First-principles data

* amorphous In-Ga-Zn oxide (In:Ga:Zn = 3:1:2), O atom (neighbours Zn at 1.98 Å (which has 4 O), In at 2.14 Å (6 O), In at 2.23 Å (6 O), In at 2.24 Å (6 O)), defect-free, quenched sample 2: HSE06 ΔSCF on r2SCAN geometries (remark: not checked against measurements; a learned potential made the glass) O 1s binding energy relative to the average for oxygen in the defect-free film -0.05 eV
* SiF3* on Ir(111): optB88-vdW//rev-vdW-DF2 (remark: the same calculation in rev-vdW-DF2 missed its lab check) ΔE_f (vs. HF(g), SiH4(g), H2(g)) -5.33 eV